{"formula": "Ti8NbSi2", "sg": "Pbam", "xc": "LDA", "shear modulus of elasticity [GPa]": 54, "elastic modulus (E) [GPa]": 144}